{"compound": "Ir(111), with a quarter layer of O in fcc hollows (2×2)", "system": "surface O atom (bonded to Ir, and to C of the adsorbate; 0.8 Å above the adsorbate-free surface's top heavy atom) beside intact adsorbed pyrrole, coverage 0.98 per nm²", "method": "r2SCAN+rVV10", "remark": "a bond of the surface opens", "oxygen–iridium bond length [Å]": 2.05, "O–C bond length to the adsorbate [Å]": 1.34}